DFT results

Mg2HgZn3Te6 in P3m1, no. 156, As replacing Te (site 1 of 6), 1 in 18
functional: GGA-PBEsol
calculated largest eigenvalue gap in the neighborhood of the Fermi level: 0.675 eV
calculated energy of the lowest unoccupied state relative to the highest occupied state: 0.000 eV

HfZr6In in P4/mmm, no. 123, neutral Hf self-interstitial, 32-atom cell, from the pure elements
functional: r2SCAN+SOC
remark: doubtful: it includes the strain energy of another functional's geometry
E_form: 3.42 eV

MoInF6 in R-3
functional: CAM-B3LYP
calculated largest eigenvalue gap in the neighborhood of the Fermi level: 6.516 eV
calculated energy of the lowest unoccupied state relative to the highest occupied state: 6.516 eV
largest local magnetic moment (spin contribution): 2.024 Bohr magnetons

Pt6Cu5 in P1, Zn substituting for Cu (site 4 of 5), 1 in 15
functional: MACE-MPA-0 (machine-learned potential)
ΔE_sub: -0.73 eV

Sc2Hf2N3 in C2/m, (001) surface, 10.8 Å film
functional: HISS
N(E) within ~0.2 eV of EF: 0.311 states/eV per atom

Pd5AuCu2 in I4/mmm, no. 139, neutral missing Au atom, 32-atom cell
functional: HSE
N(E) within ~0.4 eV of EF: 0.535 states/eV per atom

Pd2AsTe in P21/c, no. 14, (0 1 0)-oriented surface, 9.7 Å film
functional: PET-MAD-S 1.6 (machine-learned potential)
specific surface energy: 0.65 J/m^2

Al2Te2Se in I41md, no. 109
functional: r²SCAN
calculated band gap: 2.03 eV

BaSb2AlGaO7 in R3, no. 146
functional: r²SCAN
hole effective mass (harmonic mean over directions): 1.540 m₀
mixing enthalpy with respect to R32 BaSb2Al2O7 and R32 BaSb2Ga2O7: -0.120 meV per atom

CuGa3As2Se2 in P-4m2, no. 115
functional: r²SCAN
lattice parameter along the a axis: 3.980 Å
lattice parameter c: 11.27 Å

gallium(II) sulfide in R-3m, no. 166, Fe replacing Ga, 1 in 14
functional: DFT-LDA
remark: doubtful: the moment doesn't fit the electron count, so bands are partly filled on this k-mesh
net spin magnetisation per cell: 3.459 Bohr magnetons
largest local magnetic moment (spin contribution): 2.813 Bohr magnetons

Cd4Si3GeP4As4 in P1
functional: LAK
calculated band gap: 1.72 eV

CsCl-type YIn, Ta replacing Y, 1 in 16
functional: rMS-RPBEl
N(E) within ~0.4 eV of EF: 0.674 states/eV per atom

V2MoMn in Fm-3m, no. 225, (1 1 0)-oriented surface, 10.4 Å film
functional: PET-OMat-S (machine-learned potential)
specific surface energy: 2.80 J/m^2

MnPdGa2 in P4/mmm, no. 123, (1 1 0)-oriented surface, 7.9 Å film
functional: r²SCAN
N(E) within ~0.2 eV of EF: 0.487 states/eV per atom
degree of spin polarisation around EF: -14.84 %
largest local magnetic moment (spin contribution): 3.491 Bohr magnetons

Li2HgBr4 in I-42m, neutral Li-on-Hg antisite, 35-atom cell, from the pure elements
functional: MACE-MPA-0 (machine-learned potential)
E_form: -1.61 eV

Tl2HgSiTe4 in I-42m, (001) surface, 7.0 Å film
functional: r²SCAN
work function φ: 5.13 eV

iridium diphosphide in P21/c, no. 14
functional: GW (G0W0@r2SCAN)
median optical transition energy E_med: 5.120 eV

Zr2Pt2SSe7 in P3m1, Sb substituting for Se (site 3 of 7), 1 in 21
functional: rVV10
N(E) within ~0.4 eV of EF: 0.257 states/eV per atom

Cu2ZnSiSSe3 in Cm, no. 8, (0 1 0)-oriented surface, 3.8 Å film
functional: r²SCAN
ionization energy: 5.68 eV

YPt4Ge in Pmma, no. 51, (0 0 1)-oriented surface, 6.8 Å film
functional: GGA-PBEsol
specific surface energy: 1.09 J/m^2

pyrite-type SiN2, (1 1 0)-oriented surface, 9.4 Å film
functional: r²SCAN
electron affinity χ: 4.79 eV

TaW6Al in P4/mmm, no. 123
functional: r²SCAN
N(E) within ~0.4 eV of EF: 0.660 states/eV per atom

YSc2Pt9 in P4/mmm, no. 123, neutral missing Pt atom (site 4 of 4), 24-atom cell, from the pure elements
functional: MACE-MPA-0 (machine-learned potential)
E_form: 1.59 eV

vesignieite (BaH2Cu3V2O10) in C2/m, no. 12, S replacing O (site 1 of 4), 1 in 20
functional: GGA-PBEsol
remark: not the ground state; doubtful: two programs disagree under PBEsol
N(E) within ~0.4 eV of EF: 0.247 states/eV per atom
net spin magnetisation per cell: 1.993 Bohr magnetons
largest local magnetic moment (spin contribution): 0.588 Bohr magnetons

Pd5Au in C2/m, no. 12, (1 0 0)-oriented surface, 4.5 Å film
functional: r²SCAN
N(E) within ~0.2 eV of EF: 1.986 states/eV per atom

Tl2Cu2ZrS4 in C2/m, no. 12, neutral missing S atom (3-fold site), 27-atom cell, from the pure elements
functional: HSE
remark: doubtful: it includes the strain energy of another functional's geometry
E_form: 3.22 eV

SrHgAs2O7 in P-1, no. 2, S replacing O (site 3 of 7), 7.14% S
functional: HSE
lattice parameter along the a axis: 6.014 Å
lattice parameter c: 7.857 Å
d_avg (doped site to nearest atom): 2.111 Å
volumetric strain based on volume per atom: 7.083 %

RhPd in P-3m1, no. 164
functional: r²SCAN
mean atomic volume: 14.4 A^3/atom

YCuZn in P-62m, no. 189, (10-10)-oriented surface, 18.3 Å film
functional: r2SCAN+SOC
remark: doubtful: it includes the strain energy of another functional's geometry
specific surface energy: 1.59 J/m^2

tin monosulfide in P4/nmm, no. 129, (0 0 1)-oriented surface, 5.7 Å film
functional: HISS+SOC
ionization energy: 4.96 eV
experimental value: SnS (Pnma): ionisation energy = 4.71 eV (single crystal, 300 K, XPS)

Hg2Zn3Te5 in Cm, (010) surface, 6.6 Å film
functional: GGA-PBEsol
specific surface energy: 0.27 J/m^2